Task: estimate the BLYP result for LuAgSn (P63mc) (remark: doubtful: it includes the strain energy of another functional's geometry).
Answer: E_form -0.35 eV per atom

Task: estimate the r2SCAN meta-GGA result for MgLiCuSnS4 (I-4).
Answer: E_form -0.99 eV per atom